{"formula": "Sn3S2Se4", "sg": "Cm, no. 8", "case": "sheet, N = 2 layers", "xc": "PBE+D3(BJ)", "remark": "doubtful", "orientationally averaged effective hole mass (harmonic average) [mₑ]": 0.370}
{"formula": "(11-20)-oriented TaVC surface", "sg": "P3m1, no. 156", "case": "thickness t = 7.6 Å", "xc": "DFT (PBE)", "electron work function [eV]": 3.56}
{"formula": "HfZrSe3Te", "sg": "P3m1, no. 156", "case": "substitutional Sb impurity at the Te site (Sb_Te), substitution level 1/4", "xc": "r2SCAN meta-GGA", "remark": "doubtful: it includes the strain energy of another functional's geometry", "substitutional energy [eV]": 1.61}
{"formula": "(110)-oriented delta′-dititanium nitride surface", "case": "thickness t = 7.3 Å", "xc": "DFT (PBEsol)", "electronic density of states near the Fermi level (within about 0.2 eV) [states/eV per atom]": 0.884}